When N_O in rhombohedral ZnInGaO₄ (IGZO) [R3m] (Wyckoff 3a site, 3-fold coordinated by Ga, mean neighbour distance 1.91 Å) is calculated with G0W0 from r²SCAN + r²SCAN relaxation energies (remark: not converged with the cell's size; the host's gap may be too narrow; the carriers probably lie mostly on the host's atoms; a doubtful quasiparticle; not checked against measurements), the transition level above valence band (+1/0) is 0.65 eV. We ran r²SCAN+rVV10 + SOC on gallium on the boron site in freestanding monolayer h-BN (remark: such values missed their lab check) and found that its transition level above valence band (0/-1) is 3.77 eV and its transition level relative to the vacuum level (0/-1) is -2.27 eV.